Computed values

- CoPt3 in Pm-3m, #221, Cr atom occupying a Co lattice site (Cr_Co), 1 in 8: HSE06 hybrid DFT D(E) averaged from about 0.4 eV below to about 0.4 eV above EF 0.592 states/eV per atom, degree of spin polarisation around EF 2.32 %, largest local spin magnetic moment μ_spin 3.409 Bohr magnetons
- LaAu2ZnGa2 in P-3m1, (11-20) surface, 8.8 Å film: DFT (PBEsol) surface formation energy 1.1 J/m^2
- RbInP in C2/m, #12: DFT (PBEsol) (remark: without LO-TO splitting) highest optical phonon frequency at Γ 264 1/cm
- InGaTe3 in P2_1/c, #14: r2SCAN meta-GGA volume per atom 35 Å^3/atom
- Li2In2STe3 in C2, Sb substituting for Te (site 1 of 2), 1 in 12: r2SCAN meta-GGA calculated largest eigenvalue gap in the neighborhood of the Fermi level 0.927 eV, calculated HOMO-LUMO energy gap ΔEHL 0.706 eV
- NbAu5 in P2/m, #10: r2SCAN meta-GGA D(E) averaged from about 0.4 eV below to about 0.4 eV above EF 0.714 states/eV per atom, shear modulus (VRH average) 29.01 GPa, Young's modulus (Voigt–Reuss–Hill average) 82.09 GPa, ν (Hill average) 0.415, longitudinal sound speed in the polycrystalline material 3.437 km/s, transverse sound velocity vt of the polycrystalline aggregate 1.310 km/s
- AgSn4 in Ccce, #68: SOGGA (remark: doubtful: it relaxed to a cell whose proportions differ from the given one's by over 8%) calculated energy band gap 0.0 eV
- Cs2AuMnBr6 in I4/mmm, (100) surface, 3.9 Å film: DFT (PBEsol) calculated energy band gap 1.1 eV